Q: What does HSE06-D3(BJ) on r²SCAN+rVV10 geometries give for a single WSe2 sheet on a polar monolayer Ga2Se3 substrate of the α-In2Se3 structure type (2×2 on √3×√3 cells, rotated by 30°, the polar layer strained to fit, as the polar layer's dipole switches from away from WSe2 to toward it) (remark: not checked against measurements)?
A: The change in the electrostatic potential jump across the slab (upper minus lower vacuum) is 2.502 V.

Task: estimate the optB86b-vdW result for a heterobilayer of monolayer H-MoTe2 over a polar monolayer of CuBiP2S6 (√3×√3 on 1×1 cells, rotated by 30°, the polar layer strained to fit, as the polar layer's dipole switches from away from H-MoTe2 to toward it) (remark: not checked against measurements).
Answer: change in the electrostatic potential jump across the slab (upper minus lower vacuum) 0.567 V, change in the valence band offset (H-MoTe2's edge minus the polar layer's) -0.273 eV, change in the conduction band offset (H-MoTe2's edge minus the polar layer's) -0.267 eV and change in the mean electrostatic potential at H-MoTe2's atoms relative to the polar layer's 0.309 V